Calculated properties

formula	space group	functional	result
SrCaPBr	No. 160	HSE06	calculated electronic band gap 2.34 eV
Zr2CuAl	No. 47	PBEsol	volume 17.6 Å³ per atom
CsBiSeS	Cm	PBEsol+D3	average electron effective mass 0.19 mₑ
Sc2HfN2	R-3m	r²SCAN+D3(BJ)	electronic density of states near the Fermi level (within about 0.2 eV) 0.519 states/eV per atom